{"compound": "K2UTiN4", "space_group": "P2/m", "method": "DFT-r2SCAN", "mean Bader basin volume (K) [Å³]": 17.8, "mean Bader basin volume (U) [Å³]": 15.2, "mean Bader basin volume (Ti) [Å³]": 8.3, "mean Bader basin volume (N) [Å³]": 15.0}
{"compound": "Mg3(OH)2F4", "space_group": "Pnnm", "method": "DFT-r2SCAN", "mean Bader basin volume (Mg) [Å³]": 4.5, "mean Bader basin volume (O) [Å³]": 15.0, "mean Bader basin volume (H) [Å³]": 1.9, "mean Bader basin volume (F) [Å³]": 14.2}
{"compound": "Ba3SiI2", "space_group": "Fddd", "method": "r²SCAN+rVV10", "mean Bader basin volume (Ba) [Å³]": 31.9, "mean Bader basin volume (Si) [Å³]": 53.3, "mean Bader basin volume (I) [Å³]": 55.6}
{"compound": "K3As2Te4", "space_group": "C2/c, no. 15", "method": "r²SCAN+rVV10", "mean Bader basin volume (K) [Å³]": 23.5, "mean Bader basin volume (As) [Å³]": 25.5, "mean Bader basin volume (Te) [Å³]": 54.5}
{"compound": "PbNbK8As5", "space_group": "C2/c, no. 15", "method": "r²SCAN+rVV10", "mean Bader basin volume (K) [Å³]": 24.0, "mean Bader basin volume (Nb) [Å³]": 17.7, "mean Bader basin volume (Pb) [Å³]": 37.2, "mean Bader basin volume (As) [Å³]": 48.0}
{"compound": "ordered Hf0.5Zr0.5Au3", "space_group": "C2/m, no. 12", "method": "DFT-r2SCAN", "mean Bader basin volume (Hf) [Å³]": 12.9, "mean Bader basin volume (Zr) [Å³]": 13.1, "mean Bader basin volume (Au) [Å³]": 19.9}
{"compound": "Li7Pb2", "space_group": "P-3m1", "method": "DFT-r2SCAN", "mean Bader basin volume (Li) [Å³]": 4.2, "mean Bader basin volume (Pb) [Å³]": 68.4}
{"compound": "SnNbRh2", "space_group": "I4/mmm, no. 139", "method": "DFT-r2SCAN", "mean Bader basin volume (Rh) [Å³]": 17.3, "mean Bader basin volume (Nb) [Å³]": 13.4, "mean Bader basin volume (Sn) [Å³]": 16.5}
{"compound": "NbTi15O32", "space_group": "P-4m2, no. 115", "method": "r²SCAN+U", "mean Bader basin volume (Ti) [Å³]": 6.9, "mean Bader basin volume (Nb) [Å³]": 9.1, "mean Bader basin volume (O) [Å³]": 13.8}
{"compound": "ScCuBaSeS2", "space_group": "Cmcm, no. 63", "method": "DFT-r2SCAN", "mean Bader basin volume (Ba) [Å³]": 25.9, "mean Bader basin volume (Cu) [Å³]": 13.0, "mean Bader basin volume (Sc) [Å³]": 10.5, "mean Bader basin volume (Se) [Å³]": 28.3, "mean Bader basin volume (S) [Å³]": 29.0}
{"compound": "Pt5Pd2B2", "space_group": "P-1, no. 2", "method": "DFT-r2SCAN", "mean Bader basin volume (Pd) [Å³]": 14.9, "mean Bader basin volume (Pt) [Å³]": 17.3, "mean Bader basin volume (B) [Å³]": 5.5}
{"compound": "ordered SrAu2In0.5Ga1.5", "space_group": "P-4m2, no. 115", "method": "DFT-r2SCAN", "mean Bader basin volume (Sr) [Å³]": 19.2, "mean Bader basin volume (Au) [Å³]": 27.5, "mean Bader basin volume (In) [Å³]": 21.4, "mean Bader basin volume (Ga) [Å³]": 17.4}
{"compound": "OsF5", "space_group": "P21/c, no. 14", "method": "r²SCAN+rVV10", "mean Bader basin volume (Os) [Å³]": 10.6, "mean Bader basin volume (F) [Å³]": 13.4}
{"compound": "Ag6TeS2", "space_group": "C2/m, no. 12", "method": "r²SCAN+rVV10", "mean Bader basin volume (Ag) [Å³]": 21.3, "mean Bader basin volume (Te) [Å³]": 35.1, "mean Bader basin volume (S) [Å³]": 25.9}
{"compound": "Sr2Al3Ge4", "space_group": "Cmce", "method": "DFT-r2SCAN", "mean Bader basin volume (Sr) [Å³]": 18.3, "mean Bader basin volume (Al) [Å³]": 11.7, "mean Bader basin volume (Ge) [Å³]": 29.8}
{"compound": "CoMoO3(SeO3)·H2O", "space_group": "P-1, no. 2", "method": "r²SCAN+U", "mean Bader basin volume (Co) [Å³]": 9.3, "mean Bader basin volume (Mo) [Å³]": 9.1, "mean Bader basin volume (H) [Å³]": 1.6, "mean Bader basin volume (Se) [Å³]": 15.0, "mean Bader basin volume (O) [Å³]": 14.2}